{"compound": "Ag8V7MoF48", "space_group": "P-1", "method": "HSE06", "calculated band gap Eg [eV]": 0.78}
{"compound": "triclinic Au(SeO₃)Br", "space_group": "P1̄", "method": "r2SCAN+rVV10", "calculated band gap Eg [eV]": 1.24}
{"compound": "half-Heusler YbNiBi", "method": "HSE06", "calculated band gap Eg [eV]": 0.00}
{"compound": "Mn5Si3-type pentatitanium trisilicide", "measured": "band gap = 0 eV (metallic, no gap)", "method": "r2SCAN", "calculated band gap Eg [eV]": 0.00}